DFT results

We ran r2SCAN+rVV10 on CrSeCl in Pmmn and found that its energy separation between the highest and second-highest valence bands at the VBM k-point is 0.32 eV, its minimum interband spacing to the next-higher band over near-edge electron states is 0.00 eV and its minimum VB1–VB2 splitting over states near the VBM is 0.25 eV.